Calculated properties

Within ωB97M-V without VV10//ωB97X-D3(BJ), gaseous Ni(NMe2)2 (name: bis(dimethylamido)nickel) (remark: a ground state's spin is unsure) is found to have an electric dipole moment of 0.00 D. Within ωB97M-V without VV10//ωB97X-D3(BJ), gaseous SnMe(OMe) (name: methoxo(methyl)tin) is found to have an electric dipole moment of 1.25 D. Within scalar-relativistic r2SCAN, the hydrogen–magnesium neutral-atom pair in isolation (sign convention: + for a positive Mg end, state: lowest found) is found to have a dipole moment function μ(R) at R = 1.2 Å of 0.14 D, a dipole moment function μ(R) at R = 1.3 Å of 0.34 D and a dipole moment function μ(R) at R = 1.4 Å of 0.55 D. the aluminum–xenon neutral-atom pair in isolation (sign convention: + for a positive Xe end, state: lowest found) was studied in scalar-relativistic r2SCAN, where its dipole moment function μ(R) at R = 2 Å equals 4.88 D, its dipole moment function μ(R) at R = 2.2 Å equals 4.36 D, its dipole moment function μ(R) at R = 2.4 Å equals 3.71 D, its dipole moment function μ(R) at R = 2.6 Å equals 3.04 D, its dipole moment function μ(R) at R = 2.8 Å equals 2.41 D and its dipole moment function μ(R) at R = 3 Å equals 1.85 D. gaseous MoCl(OEt) (name: chloro(ethoxo)molybdenum) was studied in ωB97M-V without VV10//ωB97X-D3(BJ), where its electric dipole moment equals 3.13 D. Within ωB97M-V without VV10//ωB97X-D3(BJ), gaseous LaCl2(OiPr) (name: dichloro(isopropoxo)lanthanum) is found to have an electric dipole moment of 4.36 D. the germanium–technetium neutral-atom pair in isolation (sign convention: + for a positive Tc end, state: lowest found) was studied in scalar-relativistic r2SCAN, where its dipole moment function μ(R) at R = 1.3 Å equals 0.90 D, its dipole moment function μ(R) at R = 1.4 Å equals 0.76 D, its dipole moment function μ(R) at R = 1.5 Å equals 1.03 D, its dipole moment function μ(R) at R = 1.6 Å equals 0.70 D, its dipole moment function μ(R) at R = 1.8 Å equals 1.50 D and its dipole moment function μ(R) at R = 2 Å equals 1.87 D. the neon–manganese neutral-atom pair in isolation (sign convention: + for a positive Mn end, state: lowest found) was studied in scalar-relativistic r2SCAN, where its dipole moment function μ(R) at R = 0.4 Å equals 1.91 D, its dipole moment function μ(R) at R = 0.45 Å equals 2.04 D, its dipole moment function μ(R) at R = 0.5 Å equals 1.57 D, its dipole moment function μ(R) at R = 0.6 Å equals 0.43 D, its dipole moment function μ(R) at R = 0.7 Å equals -0.71 D and its dipole moment function μ(R) at R = 0.8 Å equals -1.69 D. Within ωB97M-V without VV10//ωB97X-D3(BJ), gaseous Ru(acac)2(CO)2 (name: bis(acetylacetonato)dicarbonylruthenium) is found to have an electric dipole moment of 2.97 D. Within PBE0-D3(BJ), gaseous Al(CH2tBu)Cl2 is found to have a molecular dipole moment of 2.73 D, an E<sub>HOMO</sub> of -8.17 eV, a theoretical HOMO/LUMO gap, ΔE<sub>H</sub>-L of 7.35 eV, a ZPE correction to the electronic energy of 399.6 kJ/mol, a standard absolute molar entropy, 298 K of 441 J/(mol K) and a harmonic frequency of the strongest IR band of 567 cm^-1. Within ωB97X-D3(BJ), gaseous RuH(CH3)CpI(CO) is found to have an electric dipole moment of 5.88 D. Within ωB97M-V without VV10//ωB97X-D3(BJ), gaseous AlH2(CF3) (name: dihydrido(trifluoromethyl)aluminium) is found to have an electric dipole moment of 2.46 D. the sodium–antimony neutral-atom pair in isolation (sign convention: + for a positive Sb end, state: lowest found) was studied in scalar-relativistic r2SCAN, where its dipole moment function μ(R) at R = 1.8 Å equals -4.71 D, its dipole moment function μ(R) at R = 2 Å equals -5.56 D, its dipole moment function μ(R) at R = 2.2 Å equals -5.37 D, its dipole moment function μ(R) at R = 2.4 Å equals -5.95 D and its dipole moment function μ(R) at R = 2.6 Å equals -6.41 D. the aluminum–iron neutral-atom pair in isolation (sign convention: + for a positive Fe end, state: lowest found) was studied in scalar-relativistic r2SCAN, where its dipole moment function μ(R) at R = 1.6 Å equals 0.25 D, its dipole moment function μ(R) at R = 1.8 Å equals 0.72 D, its dipole moment function μ(R) at R = 2 Å equals 1.14 D and its dipole moment function μ(R) at R = 2.2 Å equals 1.05 D. Within ωB97M-V without VV10//ωB97X-D3(BJ), gaseous CdS (name: cadmium monosulfide) is found to have an electric dipole moment of 6.50 D. Within scalar-relativistic r2SCAN, the niobium–rhodium neutral-atom pair in isolation (sign convention: + for a positive Rh end, state: lowest found) is found to have a dipole moment function μ(R) at R = 0.3 Å of 1.54 D, a dipole moment function μ(R) at R = 0.35 Å of 0.90 D, a dipole moment function μ(R) at R = 0.4 Å of 0.49 D, a dipole moment function μ(R) at R = 0.45 Å of -1.65 D, a dipole moment function μ(R) at R = 0.5 Å of -2.01 D and a dipole moment function μ(R) at R = 0.6 Å of -3.34 D.